## C54-TiSi$_2$, isolated Mg solute atom
r²SCAN results
solution energy of Mg on the Si site: 1.65 eV
ΔH$_{sol}$(Mg on Si site) at saturation: 1.95 eV
Mg_Si defect relaxation volume ΔV$_{rel}$: 8.1 Å3
solute–vacancy binding energy of Mg substituting for Si: 0.99 eV